First-principles data

At the r²SCAN+rVV10 level, C$_{4}$H$_{10}$Cu$_{2}$I$_{2}$N$_{2}$ (C2/c, monoclinic) shows an electron effective mass of 0.76 m_e.